hexagonal ScCu$_{3}$Ga$_{2}$ [P6$_{3}$/mmc, No. 194], (10$\bar{1}$0)-oriented surface, 7.2 Å thick film by HSE -> work function 4.26 eV
tetragonal CaY$_{2}$Cu [P4/mmm, No. 123], (110)-oriented surface, 9.9 Å thick film by r²SCAN -> work function 2.93 eV